Simulation summary

With MACE-MPA-0 (machine-learned potential), we obtain for Ca₂SiO₄ (C2S) (space group P2₁/c, monoclinic) a ΔEf of -3.22 eV atom⁻¹. Experiment gives it a formation enthalpy of -2307.5 kJ/mol (β). Calculations on YSc₂AlN₄ (space group I4/mmm, tetragonal) with SevenNet-l3i5 (machine-learned potential) yield a ΔEf of -1.57 eV atom⁻¹. With LDA, we obtain for ordered Ti₂In₀.₅Al₀.₅C (space group P6̄m2, hexagonal) (remark: doubtful: it includes the strain energy of another functional's geometry) a ΔEf of -0.76 eV atom⁻¹. With r²SCAN, we obtain for ScAlO₃ (scandium orthoaluminate) (space group R3̄c, rhombohedral) a ΔEf of -3.48 eV atom⁻¹. Calculations on MgCd₃Zn₂S₆ (space group P3m1, trigonal) with PET-OMat-S (machine-learned potential) yield a ΔEf of -0.81 eV atom⁻¹. Calculations on In3GaP4 (space group Pmmm) with PET-MAD-S 1.6 (machine-learned potential) yield a ΔEf of 0.21 eV atom⁻¹. Calculations on YScInN3 (space group P-3m1) (P-3m1 order with 33% unlike pairs) with GGA-PBEsol yield a ΔEf of -1.24 eV atom⁻¹. Calculations on HfAuGa (space group P-6m2) with PET-OMAD-S (machine-learned potential) yield a ΔEf of -0.57 eV atom⁻¹. Calculations on ordered FeHg₀.₅Cd₀.₅ (space group Fm3̄m, cubic) with GGA-PBE (remark: not the ground state) yield a ΔEf of 0.55 eV atom⁻¹. Calculations on CSiO₄ (space group I4₁md, tetragonal) with SevenNet-l3i5 (machine-learned potential) yield a ΔEf of -1.82 eV atom⁻¹. Calculations on SnSiTe (space group P4/nmm) with PBE+D3(BJ) yield a ΔEf of 0.11 eV atom⁻¹. Calculations on VMo3Ge4Si4 (space group Imm2) with SevenNet-0 (machine-learned potential) yield a ΔEf of -0.34 eV atom⁻¹. With GGA-PBE, we obtain for ordered In₀.₅Ga₀.₅AlS₃ (space group R3, rhombohedral) a ΔEf of -0.74 eV atom⁻¹. Calculations on ordered Ga₀.₈₇₅Al₀.₁₂₅As (space group P3m1, trigonal) with GGA-PBE (remark: doubtful: it includes the strain energy of another functional's geometry) yield a ΔEf of -0.36 eV atom⁻¹. With vdW-DF-cx, we obtain for ordered Ba₀.₅Ca₀.₅ZrO₃ (space group P4/mmm, tetragonal) (remark: doubtful: it includes the strain energy of another functional's geometry) a ΔEf of -3.50 eV atom⁻¹. With GGA-PBE, we obtain for Sn4Pb9Si3 (space group P3m1) (remark: doubtful: it includes the strain energy of another functional's geometry) a ΔEf of 0.32 eV atom⁻¹. With PET-OMAD-S (machine-learned potential), we obtain for CsKPb2Br6 (space group P4/mmm) a ΔEf of -1.34 eV atom⁻¹. With LAK, we obtain for RhRu2Al3 (space group P-3m1) a ΔEf of -0.92 eV atom⁻¹. Calculations on TaMo₃Te₈ (space group P6̄m2, hexagonal) with rev-vdW-DF2 yield a ΔEf of -0.26 eV atom⁻¹. With PBE+D2, we obtain for CdCu₂O₃ (space group Cm, monoclinic) (remark: doubtful: it includes the strain energy of another functional's geometry) a ΔEf of -0.59 eV atom⁻¹. Calculations on PdNiSi₂ (space group Pmn2₁, orthorhombic) with GGA-PBE (remark: doubtful: it includes the strain energy of another functional's geometry) yield a ΔEf of -0.45 eV atom⁻¹. Calculations on ordered Ta₀.₅Nb₀.₅C (space group P6̄, hexagonal) with r²SCAN yield a ΔEf of -0.23 eV atom⁻¹. With GGA-PBE, we obtain for Ti₃InO₆ (space group R3, rhombohedral) (remark: doubtful: it includes the strain energy of another functional's geometry) a ΔEf of -2.60 eV atom⁻¹. Calculations on CaInNH₂ (space group P6̄m2, hexagonal) with rev-vdW-DF2 yield a ΔEf of 0.14 eV atom⁻¹.